DFT results

magnesium sulfide (MgS) (P63mc, no. 186), V_S (q = 0) (site 2 of 4), 48-atom cell, Mg-rich by revPBE (remark: doubtful: it includes the strain energy of another functional's geometry) → defect formation energy 1.19 eV
Ti2PtNiSi2 (Pmn21, no. 31), V_Pt (q = 0), 24-atom cell, from the pure elements by PET-OMAD-S (machine-learned potential) → defect formation energy 2.87 eV
montroydite (HgO) (Pnma), neutral O vacancy, 32-atom cell, Hg-rich by rVV10 → defect formation energy 0.50 eV
SbTe2 (P-3m1, no. 164), Te_Sb (q = 0), 27-atom cell, Te-rich by WC (remark: doubtful: it includes the strain energy of another functional's geometry) → defect formation energy -0.03 eV